DFT-LDA run on Rh3Pb2Se2 in R-3m, As substituting for Pb (6-fold site), 1 in 8 (remark: doubtful: it includes the strain energy of another functional's geometry) finished: substitution energy = 0.7 eV
HSEsol run on monoclinic CaFeSi₂O₆ in C2/c finished: computed gap between filled and empty levels = 3.281 eV, largest spin moment on one atom = 3.687 μB
DFT (PBEsol) run on rhombohedral ZnSnO₃ (zinc metastannate) in R32, Al atom occupying a Sn lattice site, 1-in-8 replacement (remark: doubtful: the moment doesn't fit the electron count, so bands are partly filled on this k-mesh) finished: net spin moment of the cell = 0.856 μB, largest spin moment on one atom = 0.090 μB
DFT (PBE) run on ilmenite nickel(II) titanate in R-3, (10-11)-oriented surface, film thickness 8.4 Å finished: surface energy = 1.1 J/m²
DFT (PBEsol) run on monoclinic ordered Ga₀.₇₅Al₀.₂₅Sb in Cm, (010)-oriented surface, film thickness 8.7 Å finished: computed smallest direct gap = 0.985 eV
PBE+D3(BJ) run on monoclinic InAlSSe in Pm finished: volume = 25 Å³ per atom
DFT (PBE) run on cubic Rb₄MoSe₄ in P-43m finished: net moment = 0.2 μB per atom
r²SCAN+rVV10 run on trigonal Pb₂SnSeTe₂ in P-3m1, (10-10)-oriented surface, film thickness 7.8 Å finished: surface energy = 0.5 J/m²
PBE0@PBE run on Ga2AlAs3 in Imm2, (010) surface, 12.2 Å film finished: computed smallest direct gap = 2.524 eV
DFT (PBEsol) run on tetragonal LaSiGeTaO₈ in I-4m2, (100)-oriented surface, film thickness 6.9 Å finished: electron affinity = 4.1 eV
rev-vdW-DF2 run on monoclinic W₂Mo₂SeTe₇ in Pm finished: energy of formation = -0.2 eV per atom
DFT (PBE) run on hexagonal NbMoSe₂Te₂ in P-6m2 (remark: doubtful: the average over energy may be far from the value at the Fermi level itself, and can even change the other way) finished: density of states within about 0.4 eV of the Fermi level = 0.501 states/eV per atom